[HISS] interstitial H atom near the interface of a GeO2 layer on Ge(001), 6.3 Å on the Ge side of interface 1, coordinated by 2 Ge at charge +1 and by 1 Ge at charge -1 (remark: one site in one model; its depth differs with its charge; the same calculation in HSE06 missed its lab check): ε(+1/-1) − E_VBM, Ge = 0.56 eV
[DFT-r2SCAN] Ge dangling bond (backed by two Ge and one O) with B in place of the Ge near the interface of Al2O3 on Ge(001), depth 0.8 Å in the Ge, upper (001) face against Al2O3, interface 1 (remark: one site in one model; the defect moves or rebonds away from this site; the same calculation in HSE06 missed its lab check): ε(0/-1) − E_VBM, Ge = 0.14 eV
[TASK] Ge dangling bond (backed by two Ge and one O) with P in place of the Ge near the interface of HfO2 on Ge(001), 0.3 Å from the bottom HfO2/Ge(001) interface (interface 2), on the Ge side (remark: one site in one model; includes a wider rearrangement of the stack; the same calculation in HSE06 missed its lab check): ε(0/-2) − E_VBM, Ge = 0.52 eV
[DFT-HSE06] unsaturated bond on a Ge atom bonded to three other Ge atoms, close to the interface of SiO2 on Ge(001), depth in Ge = 0.7 Å, relative to interface 1 (remark: one site in one model; one charge is only metastable; this method failed its lab check on Si and SiC): ε(+1/0) − E_VBM, Ge = -0.43 eV, ε(0/-1) − E_VBM, Ge = -0.04 eV